DFT results

We ran r2SCAN+rVV10 on the (103) facet of ordered ZnTe0.5S0.5 in I-42d and found that its surface energy σ is 0.65 J/m^2.
When the (1-11) facet of Sb7(PF6)F34 in P-1 is calculated with r2SCAN+rVV10, the surface energy σ is 0.13 J/m^2.